DFT results

N_i below the Mo/Si-terminated tetragonal MoSi2(110) surface (subsurface interstitial), nitrogen overlayer of 5.6 atoms/nm² (3 per cell), most loosely bound atom at its most stable interstitial site 2.15–4.3 Å deep, others left adsorbed by r²SCAN+rVV10 on rescaled rev-vdW-DF2 geometries (remark: the same calculation in rev-vdW-DF2 missed its lab check on pure metals) → energy relative to adsorbed N 3.06 eV
subsurface interstitial N under the Al/Ru-terminated RuAl(110) surface, the most weakly bound atom of an adsorbed layer of 5.3 N atoms/nm² (4 per cell), with the others left on the surface, most stable site 2.15 to 4.3 Å deep by BEEF-vdW on rescaled rev-vdW-DF2 geometries (remark: the same calculation in rev-vdW-DF2 missed its lab check on pure metals) → energy relative to adsorbed N 1.00 eV